Calculations on a neutral Cl-site vacancy in trigonal TlCdSbCl6 (P312) (27-atom cell, from the pure elements) with HSE06 (remark: doubtful: it includes the strain energy of another functional's geometry) yield an E_f of 2.42 eV.
With vdW-DF3-opt1, we obtain for a neutral Li-on-Sb antisite in Li2PdSb (F-43m) (32-atom cell) a density of electronic states g(E) within roughly 0.4 eV on either side of the Fermi level of 0.315 states/eV per atom.
With PBEsol+D3(BJ), we obtain for Sb at the Ge position in rhombohedral SrMg2Zn2Ge2 (R-3m) (1 in 8) (remark: doubtful: it includes the strain energy of another functional's geometry) a substitution energy E_sub of 0.33 eV.
With HISS, we obtain for the (100) surface plane of orthorhombic ordered Ge0.25Si0.75 (Pmmn) (9.7 Å film, hydrogen-capped) a theoretical Eg (direct) of 1.987 eV.
Calculations on tetragonal LaTa2Ru3 (P4/mmm) with r²SCAN yield a length of lattice vector a of 3.154 Å, a unit-cell parameter c of 10.81 Å, a crystallographic density Dx of 12.42 g/cm3, an average nearest-neighbor distance of 2.733 Å and a closest atom–atom distance of 2.615 Å.
Calculations on Si at the As position in orthorhombic Ga4NPAs2 (Amm2) (1 in 8) with PBEsol yield a density of electronic states g(E) within roughly 0.4 eV on either side of the Fermi level of 0.187 states/eV per atom.
With HSE06, we obtain for orthorhombic Ga2Al3As4Sb (Imm2) a theoretical Eg (direct) of 1.506 eV.
Calculations on trigonal NbW2AlN4 (P3m1) with PBEsol yield an atomic volume of 11.6 A^3/atom.